Calculated properties

DFT (LDA) predicts that CoRb3H6 in Fm-3m has an incompressibility of 30 GPa.